Task: estimate the r²SCAN+D3(BJ) result for ZrPt2S3Se3 (Cm).
Answer: average Zr-site bond length (6 nearest neighbors) 2.636 Å

Task: estimate the DFT-r2SCAN result for monoclinic VNbZrN₃ (No. 8).
Answer: average Zr-site bond length (6 nearest neighbors) 2.246 Å

Task: estimate the r²SCAN+D3(BJ) result for monoclinic Pt₂ZrS₂Se₄ (No. 12).
Answer: average Zr-site bond length (6 nearest neighbors) 2.606 Å

Task: estimate the DFT-PBEsol result for monoclinic SnZrSe₂Te₂ (No. 12).
Answer: average Zr-site bond length (6 nearest neighbors) 2.768 Å

Q: What does r²SCAN+D3(BJ) give for Zr2TiSe4Te2 (C2/m)?
A: The average Zr-site bond length (6 nearest neighbors) is 2.781 Å.

Q: What does DFT-HSE06 give for monoclinic ZrGeO₄ (No. 12)?
A: The average Zr-site bond length (6 nearest neighbors) is 2.101 Å.

Task: estimate the r²SCAN+rVV10 result for monoclinic ordered ZrS₁.₅Se₀.₅ (No. 6).
Answer: average Zr-site bond length (6 nearest neighbors) 2.597 Å